Calculated properties

We ran PBE+U on EuCu2GeS4 (space group P3121) and found that its net magnetization is 0.88 Bohr magnetons per atom.